| crystal | symmetry | case | functional | remark | formation enthalpy [eV/atom] |
|---|---|---|---|---|---|
| Hf5ZrS3 | R3 | - | N12 | - | -1.01 |
| ScPd2In2 | P-3m1 | - | PBEsol | - | -0.70 |
| ordered BaSb0.25As0.75 | P1 | - | vdW-DF-cx | doubtful: it includes the strain energy of another functional's geometry | -1.13 |
| YAlNb2O8 | C2 | - | MS2 | doubtful: it includes the strain energy of another functional's geometry | -3.10 |
| Pd2Au5Ag2 | C2/m | - | PBEsol | - | -0.09 |
| Zr4Ta3Nb4VN4 | I4mm | - | SevenNet-l3i5 (machine-learned potential) | - | -0.80 |
| ordered In0.5Al0.5S | I4/mcm | - | PBEsol | - | -0.85 |
| TiMo8 | I4/mmm | - | PET-OMat-S (machine-learned potential) | - | -0.08 |
| HfTe5 | Cm | isolated sheet, 1 monolayer | r²SCAN+D3(BJ) | - | -0.37 |
| Mn3Ge | Pm-3m | - | PET-OMat-S (machine-learned potential) | - | -0.14 |
| TaSe4 | P4/mcc | - | GAM | doubtful: it includes the strain energy of another functional's geometry | -0.12 |
| Ta2Ni2GeSi | Pmc21 | - | rev-vdW-DF2 | doubtful: it includes the strain energy of another functional's geometry | -0.55 |